We ran r2SCAN meta-GGA on a substitutional Sb impurity at the Sn site (SbSn) in In$_{7}$Sn$_{2}$ (P-31m) (1/6 substitution) and found that its cell parameter a is 5.731 angstrom, its lattice constant c is 8.453 angstrom, its mean dopant–neighbour distance over the 12 closest atoms is 3.349 angstrom and its relative variation of the volume per atom is 0.348 %.

When a substitutional Ge impurity at the Sb site (GeSb) in a sheet of Bi$_{4}$Sb$_{2}$SeTe$_{8}$ (1/4 substitution) is calculated with DFT (PBEsol), the cell parameter a is 4.278 angstrom, the lattice parameter b is 11.27 angstrom, the thickness excluding van der Waals radii is 7.387 angstrom, the mean dopant–neighbour distance over the 6 closest atoms is 2.965 angstrom and the relative variation of the area per atom is -0.906 %.